Calculated properties

| Crystal | Symmetry | Method | Result |
|---|---|---|---|
| LiPuN2 | I41/amd | r2SCAN | size of the N NMR quadrupolar coupling CQ 0.773 MHz; highest N NQR frequency 0.606 MHz |
| tetragonal Ti2NiOsSb2 | I-42d | r2SCAN | size of the Ni NMR quadrupolar coupling CQ 0.956 MHz; highest Ni NQR frequency 0.478 MHz; EFG Vzz (Sb) 2.85 ×10²¹ V/m²; quadrupole asymmetry parameter for antimony 0.63; size of the Sb NMR quadrupolar coupling CQ 37.4 MHz; highest Sb NQR frequency 10.5 MHz |
| tetragonal LiCuCoF6 | P42nm | r2SCAN+U | size of the Cu NMR quadrupolar coupling CQ 155 MHz; highest Cu NQR frequency 77.8 MHz; EFG Vzz (Co) 18.2 ×10²¹ V/m²; quadrupole asymmetry parameter for cobalt 0.12; size of the Co NMR quadrupolar coupling CQ 185 MHz; highest Co NQR frequency 39.5 MHz |
| monoclinic TcI3Br | P21/m | r2SCAN+rVV10 | size of the Br NMR quadrupolar coupling CQ 229 MHz; highest Br NQR frequency 114 MHz |
| ZnTaO3 | P-1 | r2SCAN | size of the Ta NMR quadrupolar coupling CQ 2655 MHz; highest Ta NQR frequency 568 MHz |
| tetragonal Sc3NiZn2 | P4/mmm | r2SCAN | size of the Zn NMR quadrupolar coupling CQ 0.283 MHz; highest Zn NQR frequency 0.085 MHz |
| orthorhombic Rb2XeF8 | Imm2 | r2SCAN | size of the Xe NMR quadrupolar coupling CQ 13.7 MHz; highest Xe NQR frequency 7.43 MHz |
| CaCo2Ga | P63/mmc | r2SCAN | size of the Co NMR quadrupolar coupling CQ 17.7 MHz; highest Co NQR frequency 3.79 MHz; EFG Vzz (Ga) 15.1 ×10²¹ V/m²; quadrupole asymmetry parameter for gallium 0.00; size of the Ga NMR quadrupolar coupling CQ 62.3 MHz; highest Ga NQR frequency 31.1 MHz |
| PdCuZnAl | P4mm | r2SCAN | size of the Cu NMR quadrupolar coupling CQ 4.93 MHz; highest Cu NQR frequency 2.47 MHz; EFG Vzz (Zn) -0.65 ×10²¹ V/m²; quadrupole asymmetry parameter for zinc 0.00; size of the Zn NMR quadrupolar coupling CQ 1.91 MHz; highest Zn NQR frequency 0.572 MHz |
| tetragonal Y2Ta2GeSi | P4mm | r2SCAN | size of the Ge NMR quadrupolar coupling CQ 0.806 MHz; highest Ge NQR frequency 0.134 MHz; EFG Vzz (Si) -0.17 ×10²¹ V/m²; quadrupole asymmetry parameter for silicon 0.00 |
| trigonal Mg2Ga2Se4S | P-3m1 | r2SCAN+rVV10 | size of the Ga NMR quadrupolar coupling CQ 25.7 MHz; highest Ga NQR frequency 12.8 MHz; EFG Vzz (S) -2.04 ×10²¹ V/m²; quadrupole asymmetry parameter for sulfur 0.00; size of the S NMR quadrupolar coupling CQ 3.43 MHz; highest S NQR frequency 1.72 MHz |
| tetragonal HfPdPt2 | P4/mmm | r2SCAN | size of the Pd NMR quadrupolar coupling CQ 107 MHz; highest Pd NQR frequency 32.0 MHz |